Computed values

At the r2SCAN on r2SCAN+rVV10 geometries level, a surface Mg atom (bonded to 5 O, and to F of the adsorbate; 0.1 Å above the adsorbate-free surface's top heavy atom; one of 4 alike) beside the adsorbed product of the step WF6 → WF5* + F* on clean MgO(100) (coverage 0.71 per nm²) (remark: the product may have lower forms) shows a Bader charge on Mg in the ground state of 1.69 e, a QTAIM charge of Mg in the presence of the core hole, including the hole's charge of 2.30 e and a peak-to-peak variation of the initial-state magnesium 2p3/2 shift among like atoms of 0.44 eV.

According to HSE06//r2SCAN+rVV10, initially clean rutile SnO2(110) with 1.6 O atoms per nm² each replaced by 2 F atoms (1.29 nm² cell) (remark: sensitive to the slab's thickness) has a valence-band maximum (VBM) of the upper half-slab on the absolute vacuum scale of -9.34 eV and a conduction band minimum of the slab's upper half relative to vacuum of -6.77 eV.